Calculated properties

crystal	symmetry	case	method	result
MgCdZn3S5	R3m	+1% biaxial strain in the (0001) plane	DFT-PBEsol	E$_{strain}$ 1.617 meV per atom; average in-plane stress (tensile positive) 1.228 GPa
InAl2NP2	I-4m2	-4.5% uniaxial strain along [001]	DFT-PBEsol	E$_{strain}$ 6.521 meV per atom; σ (uniaxial, tension positive) -2.515 GPa
SnCdPAs	I2$_{1}$2$_{1}$2$_{1}$, No. 24	+2% biaxial strain in the (100) plane	N12	E$_{strain}$ 4.715 meV per atom; average in-plane stress (tensile positive) 1.470 GPa
zinc-blende ZnSe	F-43m	+3% uniaxial strain along [111]	PET-MAD-S 1.6 (machine-learned potential)	E$_{strain}$ 5.783 meV per atom; σ (uniaxial, tension positive) 2.814 GPa
HgCdZn$_{2}$S$_{3}$Se	Pm, No. 6	+1.2% biaxial strain in the (001) plane	PET-OMAD-S (machine-learned potential)	E$_{strain}$ 1.976 meV per atom; average in-plane stress (tensile positive) 1.154 GPa
In5P3AsSb	Cm	+2.25% biaxial strain in the (001) plane, other dimensions held	GFN1-xTB (tight binding)	E$_{strain}$ 10.96 meV per atom; average in-plane stress (tensile positive) 2.648 GPa
baddeleyite-type TiO$_{2}$	P2$_{1}$/c, No. 14	+4.5% shear strain between [100] and [010]	r2SCAN+D3(BJ)	E$_{strain}$ 8.069 meV per atom; shear stress 5.955 GPa
GaInCu$_{2}$Te$_{4}$	I$\bar{4}$2m, No. 121	+1.5% biaxial strain in the (001) plane, other dimensions held	PET-MAD-S 1.6 (machine-learned potential)	E$_{strain}$ 4.213 meV per atom; average in-plane stress (tensile positive) 1.512 GPa
SnLa$_{2}$BaO$_{6}$	R3, No. 146	+3% uniaxial strain along [0001]	DFT-PBEsol	E$_{strain}$ 3.081 meV per atom; σ (uniaxial, tension positive) 2.014 GPa
GaIn$_{3}$TeS$_{3}$	Pm, No. 6	+1% biaxial strain in the (001) plane	PET-MAD-S 1.6 (machine-learned potential)	E$_{strain}$ 0.776 meV per atom; average in-plane stress (tensile positive) 0.461 GPa
Ru₂CuPtO₈	#71	under biaxial strain of -1% in the (100) plane	PET-OMat-S (machine-learned potential)	E$_{strain}$ 2.149 meV per atom; average in-plane stress (tensile positive) -3.265 GPa
ordered Sn$_{0.25}$Ge$_{0.625}$Si$_{0.125}$	P3m1, No. 156	+3% uniaxial strain along [0001]	HISS	E$_{strain}$ 10.54 meV per atom; σ (uniaxial, tension positive) 4.388 GPa
Ga$_{2}$Li$_{2}$S$_{3}$Se	C2, No. 5	+2.25% shear strain between [001] and [010]	SevenNet-0 (machine-learned potential)	E$_{strain}$ 0.700 meV per atom; shear stress 0.467 GPa
Ir$_{5}$Re	Cmmm, No. 65	+3% biaxial strain in the (001) plane, other dimensions held	PET-OMAD-S (machine-learned potential)	E$_{strain}$ 59.53 meV per atom; average in-plane stress (tensile positive) 21.26 GPa
γ-Ge3N4	Fd-3m	-1.5% uniaxial strain along [111]	PET-OMat-S (machine-learned potential)	E$_{strain}$ 3.442 meV per atom; σ (uniaxial, tension positive) -7.218 GPa
AlB3P4	Cm	+1.6% biaxial strain in the (010) plane, other dimensions held	DFT-r2SCAN	E$_{strain}$ 7.661 meV per atom; average in-plane stress (tensile positive) 5.559 GPa